## thermal ALD of Mo on Mo(110) using MoBr4 and CH3CH(CH3)OH, doses: 10 Pa for 2 s then 100 Pa for 10 s, with 5 s purges
a mean-field microkinetic model on optB88-vdW//rev-vdW-DF2 (worse than guessing on published processes) results
remark: this model missed its lab check; no growth of Mo, with solid MoBr2 favoured; that may be false, as this functional puts deposition too far uphill
net Mo growth per cycle (100 °C): 0.00 atoms/nm²